WC run on GeSiTi2 (Pmma, no. 51), +4.5% equibiaxial strain in (100) finished: computed bandgap = 0.00 eV
r2SCANh run on HfO6Pb2Ti (Pmm2, no. 25), +1.6% (001) biaxial strain, out-of-plane dimension fixed (remark: doubtful: the step to a band edge, which was taken from another method's bands, may not hold here) finished: computed bandgap = 3.48 eV
DFT (PBEsol) run on Cs2Sn2BrCl5 (I4/mmm) finished: electron effective mass = 0.10 m₀
WC run on Ag6ZnSi (Pmm2), +2.25% biaxial strain in the (001) plane finished: electronic DOS in a window of about ±0.2 eV centered on the Fermi energy = 0.244 states/eV per atom, energy relative to the unstrained structure = 8.296 meV/atom, average in-plane stress (tensile positive) = 3.343 GPa
DFT (PBE) run on CZr3 (P6_322, no. 182) finished: lattice parameter a = 5.741 Å, lattice constant c = 5.343 Å, D_calc = 6.222 g/cm³, mean nearest-neighbour distance = 2.303 Å
DFT-LDA run on HfTiAg (I4mm), -0.5% biaxial strain in the (100) plane finished: electronic DOS in a window of about ±0.2 eV centered on the Fermi energy = 0.513 states/eV per atom, mean magnitude of the group velocity on the Fermi surface = 4.019 10⁵ m/s
HSE06 hybrid DFT run on SSeZr, free-standing 2D crystal (remark: doubtful) finished: E_vac − E_CBM = 4.89 eV
LDA (VWN) run on Bi4CaMgMn2 (Pmm2, no. 25) finished: maximum spin magnetic moment on a single atom = 3.433 μ_B